DFT results

HSE06 with spin-orbit coupling where it matters, over all directions run on Tl2GeO3 in C2/c, carriers: electrons finished: mean electron effective mass = 0.57 electron masses
r²SCAN+rVV10, without spin-orbit coupling, over all directions run on Li2SnF6 in P-31m finished: mean electron effective mass = 0.81 electron masses
r²SCAN+rVV10 run on NaAgSc2O4 in P-3m1 finished: mean electron effective mass = 4.09 electron masses
r²SCAN+rVV10, without spin-orbit coupling, over all directions run on Y3AgSiSe7 in P63 finished: mean electron effective mass = 0.92 electron masses
r²SCAN+rVV10 run on Li6MgTe4 in Fd-3m finished: mean electron effective mass = 0.37 electron masses
r²SCAN+rVV10 run on TlHo3(AsO4)4 in Pmmn finished: mean electron effective mass = 0.58 electron masses
r²SCAN+rVV10 run on rock-salt CaO in Fm-3m finished: mean electron effective mass = 0.57 electron masses [experiment: CaO (phase not stated): electron mass 0.5 m_e (700 K, Hall mobility)]
DFT-r2SCAN run on Mg3Ga4O9 in C2/m finished: mean electron effective mass = 0.33 electron masses
HSE06 with spin-orbit coupling where it matters, over all directions run on Al2Ge2O7 in Fdd2 finished: mean electron effective mass = 0.40 electron masses
r²SCAN+rVV10 run on SbAsO5 in C2 finished: mean electron effective mass = 0.30 electron masses
r²SCAN+rVV10, without spin-orbit coupling, over all directions run on NaYS2 in R-3m finished: mean electron effective mass = 0.55 electron masses
HSE06 with spin-orbit coupling where it matters, over all directions run on ordered Ga0.5Al1.5O3 in R3 finished: mean electron effective mass = 0.40 electron masses
HSE06 with spin-orbit coupling where it matters, over all directions run on BeGeN2 in Pmc21 finished: mean electron effective mass = 0.31 electron masses
HSE06 with spin-orbit coupling where it matters, over all directions run on SrSi4O9 in P21, carriers: electrons finished: mean electron effective mass = 0.50 electron masses
DFT-r2SCAN run on Ba2HfSnO6 in Fm-3m finished: mean electron effective mass = 0.39 electron masses
r²SCAN+rVV10 run on Ag3InF6 in R3 finished: mean electron effective mass = 0.45 electron masses
HSE06 with spin-orbit coupling where it matters, over all directions run on Sn6SiO8 in P63mc finished: mean electron effective mass = 0.48 electron masses
r²SCAN+rVV10 run on Be6CdH12 in R-3 finished: mean electron effective mass = 0.59 electron masses
r²SCAN+rVV10 run on CsTbTeCl2 in Pnma finished: mean electron effective mass = 0.76 electron masses
r²SCAN, without spin-orbit coupling, over all directions run on LiZnGa3As4 in P-42m finished: mean electron effective mass = 0.06 electron masses
DFT-r2SCAN run on Ge3N4 in P31c finished: mean electron effective mass = 0.27 electron masses
r²SCAN+rVV10, without spin-orbit coupling, over all directions run on BeGa2Se4 in I-4 finished: mean electron effective mass = 0.29 electron masses
HSE06 with spin-orbit coupling where it matters, over all directions run on BeSi4O9 in Cc finished: mean electron effective mass = 0.55 electron masses
r²SCAN, without spin-orbit coupling, over all directions run on celestine (SrSO4) in Pnma finished: mean electron effective mass = 0.50 electron masses